Simulation summary

Nb5Co [P2/m] was studied in hybrid DFT (HSE06), where its calculated E_g equals 0.00 eV.

Within DFT (LDA), Na2CdPb [F-43m] is found to have an average DOS within approximately ±0.2 eV of the Fermi level of 0.161 states/eV per atom and a mean magnitude of the group velocity on the Fermi surface of 7.355 10⁵ m/s.

Within DFT (r2SCAN), Mg6SSe2Te3 [Pm] (under biaxial strain of -1.2% in the (100) plane) is found to have a calculated direct band gap of 2.550 eV.

MgCN2 [R-3m] (-1% uniaxial strain along [0001]) was studied in hybrid DFT (HSE06), where its calculated E_g equals 5.23 eV.